Simulation summary

Task: estimate the M05-2X result for AuVF₆ (space group R3̄, rhombohedral) (uniaxially strained by +3% along [0001], zero transverse strain).
Answer: calculated VBM–CBM gap 5.17 eV

Q: What does SevenNet-0 (machine-learned potential) give for Nb2Co2In (space group P4/mbm) (+1.5% uniaxial strain along [100])?
A: The energy relative to the unstrained structure is 1.129 meV atom⁻¹ and the stress along the uniaxial loading direction (positive for tension) is 1.399 GPa.

Task: estimate the HSE06+D3(BJ) result for C₃₄H₄₂N₆NiS₄ (space group P1̄, triclinic) (at p = 1.5 GPa) (remark: doubtful: the cell isn't fully relaxed).
Answer: calculated E_g (direct) 1.357 eV

Task: estimate the MS-B86bl result for sodium hexafluorostannate(IV) (space group P3̄1m, trigonal).
Answer: electron band mass 0.73 m_0

Q: What does PET-MAD-S 1.6 (machine-learned potential) give for Sc₃TiPd₄ (space group I4/mmm, tetragonal) (-2% equibiaxial strain in (001))?
A: The cell volume per atom is 17.1 Å³/atom.

Q: What does rev-vdW-DF2 give for PdCrSe₄ (space group P2/m, monoclinic) (non-spin-polarized)?
A: The DOS within ~0.4 eV of E_F is 0.878 states/eV per atom and the energy relative to the FM-initialized state is 568.8 meV per Cr atom.

Q: What does r²SCAN+rVV10 give for Ge₈SiC₇ (space group P3m1, trigonal)?
A: The DOS within ~0.4 eV of E_F is 0.228 states/eV per atom.

Q: What does DFT-PBEsol give for PrMo₂Si₂C (space group P4/mmm, tetragonal) (-2.25% biaxial strain parallel to (001), zero out-of-plane strain) (remark: 4f levels left out)?
A: The calculated VBM–CBM gap is 0.00 eV.

Q: What does rVV10 give for C2N2Se4 (space group P21/c)?
A: The min. optical phonon freq. at Γ (imag. as negative) is 23.68 1/cm.

Q: What does DFT-PBEsol give for K₂ZrBr₅Cl (space group I4mm, tetragonal) (remark: doubtful)?
A: The hole conductivity effective mass (directional harmonic mean) is 1.002 m_0.

Q: What does PET-MAD-S 1.6 (machine-learned potential) give for SrCa₂N₂ (space group P3̄m1, trigonal) (remark: without LO-TO splitting)?
A: The top zone-centre optical mode is 402 1/cm.

Task: estimate the DFT-HSE06 result for Al₈Sn (space group I4/mmm, tetragonal).
Answer: bulk modulus 74 GPa

Task: estimate the DFT-PBEsol result for ErPdSb (space group F-43m).
Answer: DOS within ~0.2 eV of E_F 2.798 states/eV per atom, mean Fermi speed 0.673 10⁵ m/s, DOS spin polarization near E_F -91.50 % and largest local magnetic moment (spin contribution) 2.603 Bohr magnetons

Q: What does DFT-PBEsol give for Ba₂Sc₂Sn₂O (space group I4/mmm, tetragonal) (remark: without LO-TO splitting)?
A: The top zone-centre optical mode is 315 1/cm.

Q: What does DFT-r2SCAN give for W₅Mo (space group C2/m, monoclinic) (+2.4% equibiaxial strain in (100))?
A: The largest Mo–ligand distance in the first coordination shell is 2.776 Å and the lattice strain perpendicular to the (100) planes is -1.561 %.

Task: estimate the PET-OMat-S (machine-learned potential) result for In₂B₃AsSb₄ (space group R3m, rhombohedral).
Answer: bulk modulus 63 GPa